DFT results

## lithium metathiogermanate (Li2GeS3) (Fdd2)
r²SCAN results
volume: 20 Å³ per atom